Simulation summary

Formula & Case & Functional & min. d(H–Mo), adsorbate H to surface Mo [angstrom] \\
\hline
atomic H adsorbed on Mo(110), with half a layer of O in threefold hollows (2×1) & adsorbate density 0.89 nm^-2 & RPBE & 1.88 \\